Simulation summary

crystal, case, theory, remark, ¹⁷O quadrupolar coupling constant C_Q [MHz]
amorphous InGaZnO4 of low density (5.24 g/cm³), "O atom (bonded to 2 In, 1 Ga and 1 Zn at 1.93 to 2.22 Å), defect-free, quenched sample 5", HSE06 on r2SCAN geometries, such values missed their lab check; a learned potential made the glass, 3.07